As measured, TiS2 (P-3m1) has a refractive index of 3.79 (at 589 nm, only one index listed) and an electronic permittivity of 13.7 (in the basal plane, infrared reflectivity). Calculations on TiS2 (R-3m, No. 166) with r2SCAN+rVV10 shifted to the HSE06 gap yield a refractive index at long wavelengths of 3.62, an electronic permittivity of 13.1, a refractive index at 589 nm of 4.22, a birefringence at long wavelengths of 1.100, a birefringence at 589 nm of 0.676 and an onset of direct absorption at 1 per μm of 1.14 eV.